Calculated properties

* Rb2WBr5Cl (Fmm2): r2SCAN+U+rVV10 energy separation to the next valence band of the same spin 0.00 eV
* Ag2Sr2F7 (C2/m): r2SCAN energy separation to the next valence band of the same spin 0.04 eV